When a BiTeCl/CdPSe3 van der Waals heterostructure is calculated with r²SCAN+rVV10, the binding energy between the layers is 10.3 meV/Å^2, the interfacial distance is 3.39 Å and the interface dipole potential step is -0.00124 eV.

We ran r²SCAN+rVV10 on In2Se3-tet on TeO2 and found that its binding energy between the layers is 13.1 meV/Å^2, its interfacial distance is 3.16 Å and its interface dipole potential step is 0.0237 eV.

When a SnS2/WSi2N4 van der Waals heterostructure is calculated with r²SCAN+rVV10, the binding energy between the layers is 16.2 meV/Å^2, the interfacial distance is 3.34 Å and the interface dipole potential step is 0.100 eV.

We ran r²SCAN+rVV10 on a SnSe2/MgAl2S4 van der Waals heterostructure and found that its binding energy between the layers is 12.2 meV/Å^2, its interfacial distance is 3.57 Å and its interface dipole potential step is 0.0613 eV.

When a ZrSe2/MoSeS van der Waals heterostructure is calculated with r²SCAN+rVV10, the binding energy between the layers is 15.6 meV/Å^2, the interfacial distance is 3.41 Å and the interface dipole potential step is 0.0155 eV.

When SnS2 on SiH is calculated with r²SCAN+rVV10 (remark: unreliable, as it has next to no gap), the binding energy between the layers is 8.05 meV/Å^2, the interfacial distance is 2.77 Å and the interface dipole potential step is 0.0149 eV.

We ran r²SCAN+rVV10 on a ZrS2/Mo0.25W0.75Se2 van der Waals heterostructure and found that its binding energy between the layers is 15.7 meV/Å^2, its interfacial distance is 3.41 Å and its interface dipole potential step is 0.118 eV.

We ran r²SCAN+rVV10 on InSe on ZnPS3 and found that its binding energy between the layers is 12.4 meV/Å^2, its interfacial distance is 3.52 Å and its interface dipole potential step is 0.0379 eV.

When MoS2 on HfSe2 is calculated with r²SCAN+rVV10, the binding energy between the layers is 15.7 meV/Å^2, the interfacial distance is 3.36 Å and the interface dipole potential step is -0.00237 eV.

We ran r²SCAN+rVV10 on a Mo0.25W0.75Se2/WS2 van der Waals heterostructure and found that its binding energy between the layers is 17.7 meV/Å^2, its interfacial distance is 3.45 Å and its interface dipole potential step is -0.0249 eV.

We ran r²SCAN+rVV10 on SiH on In2Se3-tet and found that its binding energy between the layers is 7.98 meV/Å^2, its interfacial distance is 2.78 Å and its interface dipole potential step is 0.0134 eV.

When a ZrNCl/GaS van der Waals heterostructure is calculated with r²SCAN+rVV10, the binding energy between the layers is 12.6 meV/Å^2, the interfacial distance is 3.38 Å and the interface dipole potential step is -0.0472 eV.

We ran r²SCAN+rVV10 on ZrSSe on phosphorene and found that its binding energy between the layers is 16.7 meV/Å^2, its interfacial distance is 3.42 Å and its interface dipole potential step is 0.0881 eV.

We ran r²SCAN+rVV10 on a SiH/MoTeS van der Waals heterostructure and found that its binding energy between the layers is 9.92 meV/Å^2, its interfacial distance is 2.65 Å and its interface dipole potential step is -0.0588 eV.

When a PtSTe/WSe2 van der Waals heterostructure is calculated with r²SCAN+rVV10, the binding energy between the layers is 16.0 meV/Å^2, the interfacial distance is 3.70 Å and the interface dipole potential step is -0.0211 eV.

We ran r²SCAN+rVV10 on a WSe2/WSi2N4 van der Waals heterostructure and found that its binding energy between the layers is 19.4 meV/Å^2, its interfacial distance is 3.41 Å and its interface dipole potential step is 0.131 eV.

We ran r²SCAN+rVV10 on a BiOBr/PtO2 van der Waals heterostructure and found that its binding energy between the layers is 13.4 meV/Å^2, its interfacial distance is 3.07 Å and its interface dipole potential step is -0.0459 eV.

When a MoTeS/Mo0.25W0.75Te2 van der Waals heterostructure is calculated with r²SCAN+rVV10 (remark: unreliable, as it has next to no gap), the binding energy between the layers is 18.1 meV/Å^2, the interfacial distance is 3.56 Å and the interface dipole potential step is 0.226 eV.

When MoSSe on Mo0.25W0.75Se2 is calculated with r²SCAN+rVV10, the binding energy between the layers is 17.5 meV/Å^2, the interfacial distance is 3.53 Å and the interface dipole potential step is -0.00676 eV.

When GaGeTe on GaSe is calculated with r²SCAN+rVV10, the binding energy between the layers is 12.2 meV/Å^2, the interfacial distance is 3.73 Å and the interface dipole potential step is 0.0137 eV.

When ZrSeS on PtSSe is calculated with r²SCAN+rVV10, the binding energy between the layers is 14.2 meV/Å^2, the interfacial distance is 3.38 Å and the interface dipole potential step is 0.0574 eV.

When a ZrSSe/HfS2 van der Waals heterostructure is calculated with r²SCAN+rVV10, the binding energy between the layers is 13.8 meV/Å^2, the interfacial distance is 3.35 Å and the interface dipole potential step is 0.0172 eV.

We ran r²SCAN+rVV10 on Mo0.25W0.75Te2 on ZrSeS (remark: unreliable, as it has next to no gap) and found that its binding energy between the layers is 15.6 meV/Å^2, its interfacial distance is 3.58 Å and its interface dipole potential step is -0.197 eV.

We ran r²SCAN+rVV10 on a PtTeS/Mo0.25W0.75Se2 van der Waals heterostructure (remark: unreliable, as it has next to no gap) and found that its binding energy between the layers is 16.5 meV/Å^2, its interfacial distance is 3.35 Å and its interface dipole potential step is 0.248 eV.